| Compound | Symmetry | Case | Method | Remark | Result |
|---|---|---|---|---|---|
| the reaction CHCHCHCHC* → CCHCHCHC* + H* on Pt(111) | - | - | rev-vdW-DF2 | not checked against measurements | energy of reaction with all species adsorbed separately -0.16 eV |
| zinc-blende ZnSe | F-43m | Pb on Zn's site, in its lowest form at each charge | r2SCAN meta-GGA | not checked against measurements | relaxation volume of the defect with charge 0 26.6 Å^3; dE_f/dε for biaxial strain in the (001) plane, tension positive, q = 0 -90 meV/%; strain derivative of the defect formation energy under uniaxial tension along [110], charge state 0 -45 meV/% |
| ZrSiO4 | I41/amd | Sb incorporated on the Si sublattice (Sb(Si)) | DD-RSH-CAM | this charge state isn't settled | nearest-neighbor Sb-O distance (charge state -4) 2.08 Å; Sb off-site displacement, q = -4 0.87 Å; nearest-neighbor Sb-O distance (charge state -5) 2.10 Å; Sb off-site displacement, q = -5 0.94 Å |
| wurtzite AlN | P63mc | Be on Al's site next to interstitial H, in its lowest form at each charge | r2SCAN meta-GGA | not checked against measurements | minimum principal component of the elastic dipole tensor for q = 0 (positive = expansive) -3.4 eV; median of the three elastic dipole tensor eigenvalues for the defect with charge 0 (positive when the crystal tends to expand) -3.4 eV; largest principal value of the elastic dipole tensor in charge state 0 (positive for lattice expansion) 5.8 eV |
| aqueous conversion of [Fe(C6H6O7)(H2O)3] (octahedral, quintet, ligand bound by 1 alcohol OH and 2 carboxyl O, protonated at carboxyl O and coordinated alcohol O) to [Fe(C6H6O7)(H2O)4] (octahedral, quintet, ligand bound by 1 alcohol OH and 1 carboxyl O, protonated at carboxyl O and coordinated alcohol O) | - | balanced by liquid water; ligand, in any protonation state: citrate | LC-ωPBE-D3(BJ)/SMD//B3LYP-D4 with no outer waters | not checked against measurements | change in standard Gibbs free energy at 25 °C 18.8 kJ/mol |
| gaseous SiFClI2 | - | name: chlorofluorodiiodosilane | binary-encounter-Bethe (BEB) theory on Hartree-Fock orbitals with an ωB97M-V threshold | this method missed its lab check | σ_max (total electron-impact ionization) 15.7 Å² |
| wurtzite GaN with Mg on 25% of the cation sites and Sn on 25% of the cation sites | - | stress-free, one quasi-random Ga24Mg12Sn12N48 cell, uniform polarization reversal through the layered hexagonal structure | GGA-PBEsol | the same calculation in r2SCAN+rVV10 missed its lab check; real films switch at far lower fields | forward intrinsic coercive field (maximum-slope estimate from the switching path) 27.4 MV/cm; intrinsic Ec from the steepest slope of the path (backward) 26.2 MV/cm |
| gas-phase dissociation YCl3(PMe3)⁻ → YCl3⁻ + PMe3 | - | - | ωB97M-V//ωB97X-D3(BJ) | not checked against measurements | ΔE_diss(0 K) 0.55 eV |
| Si(100)(2×1) with 0.5 ML OH and 0.5 ML H paired on each dimer, with OH confined to one side of the row | - | N atom (in a molecule with no bond to the surface; bonded to H and 2 Si; accepting an H bond from O, donating an H bond to O) of intact adsorbed SiMe3(NHSiMe3), at a coverage of 0.85/nm² | r2SCAN ΔSCF on r2SCAN+rVV10 geometries | its lab check passed, but had no case like this; the surface is metastable, as it has a lower form | EB(N 1s) (adsorbate-free surface E_vac = 0, calibrated to one experimental line) 402.37 eV |
| GaAs | - | N incorporated on the As sublattice neighboring Sn incorporated on the Ga sublattice (N(As)–Sn(Ga)), q = 0, S = 1/2, approximately C_3v symmetry | HSE06 hybrid DFT | - | N↑ − N↓ summed over all As atoms 0.40 electrons; N↑ − N↓ summed over all Ga atoms 0.20 electrons; N↑ − N↓ summed over all N atoms 0.21 electrons; N↑ − N↓ summed over all Sn atoms 0.20 electrons |
| otherwise H-covered Si(001)-2×1 | - | reaction F* + H* → HF(g) (recombinative desorption) at facing atoms of two dimer rows (Ge-F and Ge-H), 2.36 nm² cell | r2SCAN+rVV10 | - | saddle-point distance R(F···H) of the bond formed in the reaction 1.19 Å; saddle-point distance R(Ge···H) of the bond broken in the reaction 1.90 Å; saddle-point distance R(Ge···F) of the bond broken in the reaction 2.16 Å; lower limit on νi of the TS imaginary mode 919 cm⁻¹ |
| gaseous ZnHF | - | name: fluorohydridozinc | binary-encounter-Bethe (BEB) theory on G0W0 levels//ωB97X-D3(BJ) | this method missed its lab check | σ_max (total electron-impact ionization) 4.69 Å² |
| Si2N2O | Cmc21 | Sb on Si's site, net spin 0 μB at charge -1 and 1 μB at charge -2 | HSE06 + one-dimensional multiphonon theory | one charge is never the lowest (negative U); the same atoms are lower as another defect; depends on where the coupling is taken; such values missed their lab check badly, and real capture can be far faster | direct multiphonon electron capture cross-section at 300 K, charge state -1 7.8e-21 cm²; direct multiphonon electron capture cross-section at 150 K, charge state -1 1.6e-23 cm²; direct multiphonon electron capture cross-section at 450 K, charge state -1 1.1e-19 cm²; direct multiphonon rate coefficient for electron capture at T = 300 K into the defect with initial charge q = -1 1.3e-13 cm³/s; activation energy of the electron capture cross-section near 300 K, charge state -1 0.19 eV |
| aqueous Ti(OH)F2-OTi(OH)3 + HF + H3O⁺ reaction (Ti–O cleavage, TiO2 cluster model) | - | 3 extra explicit H2O, [preassociated etchant] = 1 M, via initial coordination of the entering group to the metal | ωB97M-V/SMD//B3LYP-D4 | this method missed its lab check; the change with temperature is unreliable; the metal has fewer neighbors than in many solids, so may react far more easily than its film; the metal may hold too few waters; ωB97M-V's barriers on metals are below measured ones; forms with a further bridge, which can be much lower, were left out | ΔG‡(80 °C, largest rise from reactants or any earlier minimum) 57.5 kJ/mol; log10(k_Eyring/s⁻¹) per bond at 80 °C with 1 mol/L pre-associated etchant 4.4 |
| 3C-SiC | F-43m | vanadium (V, which isn't a vacancy) on Si's site, 3C polytype, charge -1, spin 1, about Td symmetry | r2SCAN on HSE06 geometries | - | N↑ − N↓ summed over all C atoms 0.03 electrons; N↑ − N↓ summed over all Si atoms 0.21 electrons; N↑ − N↓ summed over all V atoms 1.76 electrons |
| gaseous V(OH)(OEt)2 | - | name: diethoxo(hydroxo)vanadium | ωB97M-V//ωB97X-D3(BJ) | not checked against measurements | IP_ad 6.91 eV |
| the second intermediate in the aqueous cleavage of the Si-N bond of Si(OH)3-NHSi(CH3)3 (a cluster model of SiCN) by water (helped by H3PO4) | - | 3 further explicit waters, etchant at 1 mol/L, associative path; at this point: adduct | B3LYP-D4/C-PCM | - | d(Si–N) for the bond to the leaving group 1.981 Å |
| free-standing single-layer hexagonal BN | - | one impact of a neutral 5 eV F atom, incident along the normal, on a line that passes 0.71 Å from B at the top and 0.73 Å from N at the top, slab at 0 K, at the moment of the greatest force on the projectile | r2SCAN+rVV10 on r2SCAN geometries | not checked against measurements; one trajectory, not a mean | potential energy U, with U = 0 for the slab at rest and the projectile infinitely far away 2.18 eV |
| bare Rh(111) | - | C atom (bonded to 3 H and C; one of 3 alike) of intact adsorbed tBuOH, coverage 1.01 per nm² | PBEsol ΔSCF on r2SCAN+rVV10 geometries | its lab check passed, but had no case like this | C 1s BE (vs. EF, one-point calibration to experiment) 284.39 eV |
| (111)-oriented SrF2 surface | - | reaction Sr(OCH3)* + F* + CH3OH(g) → Sr(OCH3)2* + HF(g) at a top Sr atom (originally bonded to 7 F), 1.29 nm² surface cell | HSE06-D3(BJ)//r2SCAN+rVV10 | not checked against measurements | reaction energy of ligand uptake 0.80 eV |
| non-crystalline In–Ga–Zn oxide with [In]:[Ga]:[Zn] = 2:1:3 | - | Zn atom (bonded to 4 O; 3.69 Å from the defect) at an O vacancy holding two H (charge +2; as one H on metal and a hydroxyl; the missing O was bonded to 4 In; nearest metals In at 2.2 Å, In at 2.2 Å, In at 2.5 Å, Zn at 3.0 Å and In at 3.1 Å) | LAK on r2SCAN geometries | such values missed their lab check; a learned potential made the glass; includes a lasting rearrangement of the glass | C_Q (e²qQ/h) of ⁶⁷Zn 27.0 MHz |
| non-crystalline In–Ga–Zn oxide with [In]:[Ga]:[Zn] = 4:2:3 | - | O atom (neighbours Zn at 1.95 Å (which has 4 O), Zn at 2.04 Å (4 O), In at 2.13 Å (6 O), In at 2.32 Å (6 O)), undefected host, quenched structure no. 5, broadening width 1 eV, energies corrected to reproduce the experimental peak in ZnO | r2SCAN with half a core hole | such values missed their lab check; a learned potential made the glass | leading-edge position of the O K-edge XAS at σ_abs = 0.25 Mb 531.81 eV; center of gravity of the O K-edge absorption from 528 to 548 eV 538.54 eV; photon energy of the 1st of 3 absorption maxima at the oxygen K edge 533.4 eV; energy of the 2nd of 3 maxima in the oxygen K-edge X-ray absorption spectrum 535.4 eV; O K-edge absorption peak energy (3rd of 3 peaks) 540.3 eV |
| polar orthorhombic HfO2 | Pca21 | Si incorporated on the Hf sublattice neighboring Zr incorporated on the Hf sublattice (Si(Hf)–Zr(Hf)), charge +1, spin 1/2, about C1 symmetry, nucleus: O with 1 Si at 1.78 Å, 1 Hf at 2.48 Å and 1 Zr at 2.71 Å, with the most spin | HSE06 hybrid DFT | the electron may be partly the host's own | Fermi contact hyperfine coupling a_iso of ¹⁷O -51.4 MHz; uniaxial hyperfine constant b of the oxygen-17 nucleus (A∥ = a + 2b) -112 MHz; eQV_zz/h at the ¹⁷O nucleus -10.8 MHz; asymmetry parameter η 0.79; spin-up minus spin-down electron count in the atom's Voronoi cell 0.714 electrons; s-orbital spin population in the atom's PAW sphere 0.012 electrons |
| GaN | - | Mn incorporated on the Ga sublattice neighboring a Li interstitial defect (Mn(Ga)–Li(i)), charge 0, spin 5/2, about Cs symmetry, nucleus: Ga with 4 N at 1.90 to 1.96 Å, 3.09 Å from the atom with the most spin, mean of 2 alike | PBEsol on HSE06 geometries | the isotropic part lacks core polarization | Fermi contact term for ⁶⁹Ga 14.5 MHz; axial hyperfine coupling constant b of ⁶⁹Ga (with A∥ = a + 2b) 0.79 MHz |
| reaction of Mo(PF3)6(g) with Si2H6(g) to give MoSi2(s), 6 PF3(g) and 3 H2(g) | - | - | rev-vdW-DF2 | this method missed its lab check, putting depositions too far uphill | Gibbs reaction energy at 200 °C, all gases at 1 bar each -4.27 eV; Gibbs reaction energy at 300 °C, all gases at 1 bar each -5.28 eV; Gibbs reaction energy at 400 °C, all gases at 1 bar each -6.28 eV |
| gaseous CFCl2I | - | name: dichlorofluoroiodomethane | binary-encounter-Bethe (BEB) theory on Hartree-Fock orbitals with an ωB97M-V threshold | this method missed its lab check | σ_max (total electron-impact ionization) 12.9 Å² |
| non-crystalline In–Ga–Zn oxide with [In]:[Ga]:[Zn] = 3:1:1 | - | O atom (bonded to 3 In; 3.05 Å from the defect) at an O vacancy holding one H (charge +1; as H on metal; the missing O was bonded to 4 In; nearest metals In at 2.1 Å, In at 2.3 Å, In at 2.3 Å, In at 2.5 Å and In at 3.1 Å) | r2SCAN meta-GGA | not checked against measurements; a learned potential made the glass; without the cell's charged background, about 0.2 eV higher per unit of positive charge; with the core hole its sign may differ | initial-state O 1s core-level shift (CLS) from the mean O binding energy in the defect-free film -0.92 eV; initial-state O 1s core-level binding energy shift relative to the same atom in the defect-free structure 0.01 eV |
| rutile TiO2 | P42/mnm | Ir on Ti's site, charge +2, spin 3/2, about D2h symmetry, nucleus: Ti with 6 O at 1.86 to 2.06 Å, 3.06 Å from the atom with the most spin, mean of 2 alike | DD-PBE0 on HSE06 geometries | hardly checked against measurements for such a metal | A_iso(⁴⁷Ti) -3.72 MHz; ⁴⁷Ti anisotropic hyperfine coupling b (A∥ = a + 2b) -0.69 MHz |
| α-quartz SiO2(0001) with 9.7 geminal silanols per nm² after 9.7 OH per nm² were exchanged for F | - | one impact of a neutral 50 eV Ar atom, vertical incidence, aimed 0.1 Å from the highest Si, line passing 0.91 Å from an F at z = +1.3 Å and 0.10 Å from an Si at z = 0 (z up from the top), slab 0 K | r2SCAN molecular dynamics | one trajectory, not a mean | max. recoil energy (target F atoms) 18.38 eV |
| the gas-phase insertion ScCl3 + GeH2 → Sc(GeH2Cl)Cl2 | - | - | PBE0-D3(BJ)//ωB97X-D3(BJ) | the same calculation in ωB97M-V missed its lab check on transition metals' reaction enthalpies; the bond is only partly broken in the product | reaction enthalpy ΔHr (298 K) -147.9 kJ/mol |
| reaction SiH3CH3* → CH3* + SiH3* on Si-terminated PtSi(011) (axes b < a < c) precovered with 17.7 Pt per nm² | - | surface cell area 1.58 nm² | r2SCAN+rVV10//rev-vdW-DF2 | the same calculation in rev-vdW-DF2 missed its lab check on clean surfaces' barriers; a bond is so stretched that an adsorbate may be little more than its pieces; only an estimate, as no saddle converged | activation energy of the reverse reaction from the separately adsorbed products 1.92 eV |
| bare InN(11-20) | - | reaction Ga(C2H5)3(g) → Ga(C2H5)2* + C2H5* (dissociative adsorption; Ga(C2H5)2 goes to the N atom and C2H5 to the In atom) at two bonded surface atoms (bare In and bare N), 1.40 nm² surface cell | r2SCAN+rVV10 | - | net Bader charge of the reacting N atom at the saddle point -1.57 e; net Bader charge of the reacting In atom at the saddle point 1.51 e; net Bader charge of the reacting Ga atom at the saddle point 1.37 e; net Bader charge of the reacting C atom at the saddle point -0.47 e |